CuPt in Pmma, No. 51 by LDA => theoretical bandgap 0.00 eV
Cu3AsSe4 in P-43m, No. 215 by LDA => volume 20.4 Å^3/atom
cadmium selenide (CdSe) in Fm-3m, No. 225 by r2SCAN+D3(BJ) => D(E) averaged from about 0.2 eV below to about 0.2 eV above E_F 0.182 states/eV per atom, average Fermi velocity 3.111 10⁵ m/s, G_H 35.59 GPa, E_Hill 92.12 GPa, energy per atom referenced to the NiAs-type structure -34.31 meV per atom, isotropic Poisson ratio (VRH) 0.294 [measured: CdSe (P63mc): shear modulus = 15.3 GPa, Young's modulus = 42 GPa, Poisson's ratio = 0.37]
Ta2Mn3Al in P4/mmm, No. 123, -1.2% biaxial strain in the (110) plane by PBEsol => D(E) averaged from about 0.2 eV below to about 0.2 eV above E_F 0.877 states/eV per atom, spin polarization near E_F -74.08 %, maximum spin magnetic moment on a single atom 0.866 μB, elastic strain energy 4.932 meV per atom, average in-plane stress (σ_xx + σ_yy)/2 (tensile > 0) -4.950 GPa
SrCa4O5 in C2/m, No. 12 by MACE-MPA-0 (machine-learned potential) (remark: without LO-TO splitting) => highest-frequency Γ mode without LO–TO splitting 450 cm-1
full-Heusler ZrCo2Ga, +1% biaxial strain in the (001) plane by rMS-RPBEl => volume 13.9 Å^3/atom
Ba3ScAlO6 in Cmmm, No. 65 by HSE06 => formation enthalpy -3.05 eV per atom
Nb4PbGaC2 in P-6m2, No. 187 by PBEsol => formation enthalpy -0.49 eV per atom
Pb3Cd2Te5 in R-3m, No. 166 by TASK => theoretical lowest direct bandgap 1.479 eV
LaScAg2Cd2Sb4 in P3m1, No. 156 by PBEsol => volume 25.9 Å^3/atom
K3Na6SbAs2O12 in I222, No. 23 by SevenNet-0 (machine-learned potential) (remark: without LO-TO splitting) => highest-frequency Γ mode without LO–TO splitting 775 cm-1
CoPt7 in Fm-3m, spins alternating (001) planes by PBEsol (remark: doubtful) => relative energy (reference: run with ferromagnetic initial moments) 97.46 meV per Co atom
Cs2MnF2Br4 in I4/mmm by GAM => net magnetization 0.33 Bohr magnetons per atom
Hf2MoWO10 in Pm, No. 6, +1% biaxial strain in the (001) plane by r²SCAN (remark: doubtful) => hole effective mass (harmonic mean over directions) 2.865 m0
CrCo3 in I4/mmm, +1% biaxial strain in the (001) plane by MEAM (force field) => volume 11.2 Å^3/atom
Cu7PtAu in Imm2, No. 44, +1.6% biaxial strain in the (100) plane by r²SCAN => lattice parameter along the a axis 2.680 angstrom, unit-cell edge length b 8.028 angstrom, unit cell dimension c 10.81 angstrom, mass per unit volume 11.95 g/cc, avg. NN distance r_NN 2.553 angstrom, distance from gold to the closest atom in its first coordination shell 2.663 angstrom
barium cuprate (BaCuO2) in Cmmm, No. 65, +1.6% uniaxial strain along [010] by HSE06 => volume 15.4 Å^3/atom
C10H6Cl2AuI4N2 in P-1, No. 2 by vdW-DF3-opt1 => D(E) averaged from about 0.4 eV below to about 0.4 eV above E_F 0.112 states/eV per atom
Zr8Cu2AsP in P4/m, No. 83, at 10 GPa by r²SCAN => ΔV/V -6.821 %
HfPd4Sn3 in R-3m by PBEsol => wavenumber of the lowest-lying optical phonon at the Brillouin zone centre (negative if imaginary) 36.58 cm-1, reflectance at 589 nm 55.48 %, real refractive index (589 nm) 3.588, imaginary part of the refractive index at 589 nm 3.345, imaginary part of the refractive index at 193 nm 2.331
NdCN2F in Cmcm, No. 63 by SevenNet-0 (machine-learned potential) => wavenumber of the lowest-lying optical phonon at the Brillouin zone centre (negative if imaginary) 84.95 cm-1
Dy2FeRu3Si4 in C222 by MACE-MPA-0 (machine-learned potential) => wavenumber of the lowest-lying optical phonon at the Brillouin zone centre (negative if imaginary) 86.00 cm-1
TlNa4Cl5 in Immm, No. 71 by HSE06 => theoretical bandgap 4.01 eV
Y6Sc2O in Fm-3m, No. 225 by PBEsol (remark: without LO-TO splitting) => highest-frequency Γ mode without LO–TO splitting 344 cm-1